Computed values

DFT (r2SCAN) gives Mg3Zn5Te8 (Pm) a volumetric mass density of 4.837 g cm⁻³, a mean distance to the closest neighbouring atom of 2.677 Å, an a-axis lattice constant of 10.53 Å, a cell parameter along the b axis of 4.400 Å, a lattice parameter c of 10.54 Å and a β angle of the conventional unit cell of 93.01 degrees.
DFT (PBEsol) gives SnS (tin monosulfide) (P-6m2) a volumetric mass density of 5.389 g cm⁻³, a mean distance to the closest neighbouring atom of 2.879 Å, an a-axis lattice constant of 3.778 Å, a lattice parameter c of 3.759 Å and a mean Sn-site bond distance (CN = 6) of 2.879 Å. In the lab, SnS (herzenbergite, Pnma) shows a density of 5.22 g/cm³.
DFT (PBE) predicts that SnGeO4 (I-4) has a volumetric mass density of 3.611 g cm⁻³, a mean distance to the closest neighbouring atom of 1.804 Å, an a-axis lattice constant of 5.470 Å, a lattice parameter c of 7.850 Å and a mean Ge-site bond distance (CN = 4) of 1.770 Å.
rev-vdW-DF2 gives Ga$_{2}$Se$_{2}$Te (R3m) a volumetric mass density of 5.941 g cm⁻³, a mean distance to the closest neighbouring atom of 2.644 Å, an a-axis lattice constant of 3.783 Å, a lattice parameter c of 28.76 Å and a mean Ga-site bond distance (CN = 6) of 2.711 Å.